{"compound": "Co2PdSe4", "space_group": "P1, no. 1", "system": "P1 ordering", "method": "MACE-MPA-0 (machine-learned potential)", "V/N [Å^3/atom]": 17.8}
{"compound": "YAgSn", "space_group": "P63mc", "system": "+3.6% biaxial strain in the (0001) plane, other dimensions held", "method": "DFT (r2SCAN)", "avg. NN distance r_NN [Å]": 2.979, "shortest Y nearest-neighbour distance [Å]": 3.117, "d_max from Y to its first coordination shell [Å]": 3.723}
{"compound": "VWO4", "space_group": "Pmc21", "system": "on the lattice of TiVO4", "method": "r2SCAN+rVV10", "magnetic moment per atom [μB per atom]": 0.34}
{"compound": "TiHf2S6", "space_group": "P-31m, no. 162", "method": "hybrid DFT (HSE06)", "computed E_g^dir [eV]": 2.015}
{"compound": "BiRuO3", "space_group": "Pm-3m", "method": "revTPSS", "magnetic moment per atom [μB per atom]": 0.20}
{"compound": "CsFeI2Br", "space_group": "C2/m, no. 12", "system": "parallel spin alignment", "method": "hybrid DFT (HSE06)", "magnetic moment per atom [μB per atom]": 0.80}
{"compound": "trirutile zinc tantalate", "method": "vdW-DF2", "remark": "doubtful: it includes the strain energy of another functional's geometry", "formation energy per atom [eV atom⁻¹]": -2.83}
{"compound": "Fe2InN", "space_group": "P63/mmc", "method": "DFT (PBEsol)", "computed E_gap [eV]": 0.00}
{"compound": "AuSi4Sb2", "space_group": "C2/m, no. 12", "system": "(001) plane strained biaxially by +2%", "method": "hybrid DFT (HSE06)", "density of states within about 0.2 eV of the Fermi energy [states/eV per atom]": 0.270, "E(ε) − E(0) [meV atom⁻¹]": 8.574, "mean biaxial stress (tension positive) [GPa]": 3.003}
{"compound": "La2Ni4AuSi3", "space_group": "P-4m2, no. 115", "method": "DFT (r2SCAN)", "computed E_gap [eV]": 0.00}
{"compound": "TiRu2Al5", "space_group": "Pmmm", "method": "hybrid DFT (HSE06)", "bulk modulus [GPa]": 166}
{"compound": "Mg2Zn2SeTe3", "space_group": "P-4m2", "method": "G0W0+BSE", "reflectivity R(λ = 589 nm) [%]": 21.31, "refractive index at a wavelength of 589 nm": 2.715}